DFT results

NiZnGa2 in No. 164, at 4 GPa; PBEsol; lattice constant a 3.784 Å; lattice constant c 4.787 Å; density 7.370 g/cm³; mean distance to the nearest neighbour 2.389 Å; shortest distance from Ga to its first shell of neighbours 2.388 Å; longest distance from Ga to its first shell of neighbours 2.913 Å
Sr2HfNbO6 in P4/mmm; PBEsol; volume 13.4 Å³ per atom
diantimony tritelluride, 2D sheet, +1% biaxial strain in its plane; HSE06@PBE (remark: doubtful: the step to a band edge, which was taken from another method's bands, may not hold here); computed band gap 1.01 eV
yttrium hafnate pyrochlore, +2% uniaxial strain along [001], other dimensions held; r²SCAN; energy relative to the unstrained cell 5.187 meV/atom; uniaxial stress, positive in tension 6.602 GPa
lutetium orthoniobate in No. 115; HSE06@PBE; computed band gap 3.94 eV
BiSbS3 in No. 160, +3% uniaxial strain along [1-100]; PBE+D3(BJ); energy relative to the unstrained cell 4.862 meV/atom; uniaxial stress, positive in tension 2.201 GPa
Sr2ScSbO6 in No. 87; PBE; mean electron mass 0.60 electron masses
TiTa2C2Si in No. 164; PBE; density of states within about 0.2 eV of the Fermi level 0.601 states/eV per atom
CoAsO3 in No. 161, +2% biaxial strain in the (0001) plane; PBEsol; energy relative to the unstrained cell 7.549 meV/atom; mean in-plane stress, positive in tension 5.760 GPa; density of states within about 0.2 eV of the Fermi level 0.266 states/eV per atom
3C-carborundum; PBE; hole mass (harmonic mean over directions) 0.492 m_e [measured: hole mass = 0.45 m_e (3C)]
CrTiMoN3 in No. 156, on the lattice of CrTiZrN3; PBE; density of states within about 0.2 eV of the Fermi level 0.488 states/eV per atom; spin polarisation near the Fermi level -10.71 %; largest spin moment on one atom 2.619 μB
In2Ga3P2As3 in Cm; PBEsol; lattice constant a 13.44 Å; lattice constant b 4.057 Å; lattice constant c 9.950 Å; density 5.096 g/cm³; mean distance to the nearest neighbour 2.433 Å; β of the conventional cell 119.4 °